HSE06 hybrid DFT predicts that Ag2BaSiSe2Te2 (Fmm2) (uniaxial strain ε = +2% along [001]) has a longest center-to-vertex distance in the Si coordination polyhedron of 2.512 Å and a mean lateral strain ε_lat of -0.557 %.